Calculations on a neutral Sr monovacancy in SrLa2Ag (P4mm) (32-atom supercell, referenced to the pure elements) with PET-OMat-S (machine-learned potential) yield a formation energy E_f of 0.96 eV.

Calculations on a neutral Cd monovacancy (next to 2 S and 2 Se) in Cd4SSe3 (Amm2) (32-atom supercell, referenced to the pure elements) with optPBE-vdW (remark: doubtful: it includes the strain energy of another functional's geometry) yield a formation energy E_f of 3.23 eV.

With DFT (r2SCAN), we obtain for a neutral Ti monovacancy (6-fold site) in Ti10PdSb5 (C2) (32-atom supercell, referenced to the pure elements) a formation energy E_f of 1.83 eV.

Calculations on a neutral interstitial H atom in keutschite (AgCu2AsS4) (40-atom supercell, referenced to the pure elements) with hybrid DFT (HSE06) (remark: doubtful: it includes the strain energy of another functional's geometry) yield a formation energy E_f of 1.41 eV.

Calculations on a neutral B interstitial in Zr4NbCN4 (R-3m) (30-atom cell, from the pure elements) with AM05 (remark: doubtful: it includes the strain energy of another functional's geometry) yield a formation energy E_f of 3.52 eV.

Calculations on a neutral C vacancy (site 2 of 3) in HfZr5C5 (P-1) (33-atom cell, from the pure elements) with DFT (r2SCAN) yield a formation energy E_f of 1.51 eV.

Calculations on neutral antisite Cu on the Co sublattice (4-fold site) in Y2CuCo3Ge4 (P-4m2) (30-atom supercell, referenced to the pure elements) with DFT (r2SCAN) (remark: doubtful) yield a formation energy E_f of -0.24 eV.

With optB88-vdW, we obtain for neutral antisite Au on the Mg sublattice in MgAu2O4 (C2/c) (28-atom supercell, referenced to the pure elements) (remark: doubtful: it includes the strain energy of another functional's geometry) a formation energy E_f of 6.71 eV.

With DFT-PBEsol, we obtain for a neutral O interstitial in La3InO3 (C2/m) (28-atom cell, from the pure elements) (remark: doubtful: it relaxed to a cell whose proportions differ from the given one's by over 8%) a formation energy E_f of -4.23 eV.

Calculations on a neutral F vacancy (next to 1 Al) in Na2MgAlF7 (Imma) (44-atom cell, from the pure elements) with DFT-PBEsol yield a formation energy E_f of 6.56 eV.

With DFT-PBEsol, we obtain for a neutral Te vacancy (site 2 of 4) in Ge3STe2 (P1) (48-atom cell, from the pure elements) a formation energy E_f of 1.32 eV.

Calculations on a neutral Nb vacancy in NbVP (P31m) (27-atom cell, from the pure elements) with DFT-PBEsol yield a formation energy E_f of 3.07 eV.

Calculations on a neutral He interstitial in CaAlSiN3 (P21) (36-atom cell, from the pure elements) with hybrid DFT (HSE06) yield a formation energy E_f of 1.61 eV.

With DFT-PBEsol, we obtain for a neutral Ga vacancy (6-fold site) in SrZn3Ga9 (P-1) (26-atom cell, from the pure elements) a formation energy E_f of 0.32 eV.

With SOGGA, we obtain for neutral antisite Co on the Ti sublattice (11-fold site) in Ti6CoS2 (P31m) (27-atom supercell, referenced to the pure elements) (remark: doubtful: it includes the strain energy of another functional's geometry) a formation energy E_f of 1.57 eV.

With PET-OMat-S (machine-learned potential), we obtain for neutral antisite Ga on the Na sublattice (site 1 of 2) in Na3GaI4 (I4/mmm) (32-atom supercell, referenced to the pure elements) a formation energy E_f of 1.85 eV.